According to r2SCAN shifted to the HSE06 gap, Mg3P2 (space group P-3m1) has a RI (long-wavelength limit) of 2.85, a high-frequency dielectric constant ε∞ of 8.10, a refractive index at 589 nm of 3.15, an optical birefringence (λ → ∞) of 0.104, an optical anisotropy Δn (589 nm) of 0.185 and a direct absorption edge (α = 1 μm⁻¹) of 2.99 eV. At the r2SCAN+rVV10 level, orthorhombic As3Ba3Ga (space group Pnma) shows an electron effective mass for density of states calculations of 0.76 mₑ, a Nc at 300 K of 1.7e+19 cm⁻³, an energy difference between the first and second conduction bands of 0.00 eV, an effective hole mass of 0.81 mₑ, a mh* (DOS) of 1.3 mₑ and an effective density of states in the valence band at 300 K of 3.7e+19 cm⁻³. According to DFT-r2SCAN, tetragonal BMn (space group I41/amd) has an average net Bader charge per Mn atom of 0.70 e and an average net Bader charge per B atom of -0.70 e. At the DFT-r2SCAN level, monoclinic Bi2CuO6Ru (space group P21/c) shows a calculated smallest direct band-gap energy Eg,dir of 0.20 eV and a calculated fundamental gap including spin–orbit effects of 0.00 eV. According to DFT-r2SCAN, Ba2TaN3 (space group C2/c) has a K/μ of 2.11, a longitudinal sound velocity of 3.99 km/s, a vt of 2.15 km/s, a mean sound velocity vm of 2.40 km/s, a Debye temperature TD of 262 K and a glass limit of κ_lat of 0.62 W m-1 K-1. At the DFT-r2SCAN level, tetragonal Au4Ga3InLa2 (space group P-4m2) shows an average net Bader charge per La atom of 1.66 e, an average net Bader charge per Au atom of -1.13 e, an average net Bader charge per In atom of 0.39 e and an average net Bader charge per Ga atom of 0.28 e. At the DFT-r2SCAN level, tetragonal CIrMgNi2 (space group P4/mmm) shows a mean ε2 over 800–2500 nm (interband only, no Drude term) of 27. At the DFT-r2SCAN level, tetragonal NiPt2Zn3 (space group P4/mmm) shows an imaginary dielectric function ε2 (interband only) at 3 eV of 9.8 and an imaginary dielectric function ε2 (interband only) at 5 eV of 6.9. According to DFT-r2SCAN, MgAg4 (space group C2/m) has a B0 of 89 GPa. According to DFT-r2SCAN, orthorhombic IrMg2RhSn4 (space group Amm2) has an optical dielectric constant (real part, 633 nm) of 3.5 and an imaginary part of the dielectric function at 633 nm of 24. According to DFT-r2SCAN, monoclinic Ir2SnY2 (space group C2/c) has a NN Ir–Ir separation of 2.52 Å, a minimum iridium–tin bond distance d_min of 2.71 Å and a minimum yttrium–iridium bond distance d_min of 2.92 Å. At the DFT-r2SCAN level, YNiZn (space group P-62m) shows a plasma energy ħω_p of 3.80 eV, a root mean square (RMS) electron velocity on the Fermi surface of 3.56 ×10⁵ m/s, an interconnect figure of merit ρλ of 13.3 ×10⁻¹⁶ Ω m², a minimum plasma energy ħω_p of 3.17 eV, a max. plasma freq. of 4.83 eV and a figure of merit ρλ along the optimal transport axis of 8.20 ×10⁻¹⁶ Ω m². At the DFT-r2SCAN level, Zr6Tl2H (space group Fm-3m) shows a C_abs/V of a small sphere in water (400–700 nm) of 17 μm²/μm³ and a C_abs/V of a small sphere in water (700–1350 nm) of 4.6 μm²/μm³. At the r2SCAN+rVV10 level, monoclinic C8H6BrNS2 (space group P21) shows an effective electron mass in the b direction of 3.3 mₑ and an effective mass of electrons along the crystallographic c axis of 11 mₑ. According to DFT-r2SCAN, trigonal Ag6MgSr2 (space group P-3m1) has a mean ε2 over 800–2500 nm (interband only, no Drude term) of 39. At the DFT-r2SCAN level, cubic Al28Ta (space group I-43m) shows an imaginary dielectric function ε2 (interband only) at 3 eV of 10 and an imaginary dielectric function ε2 (interband only) at 5 eV of 2.5.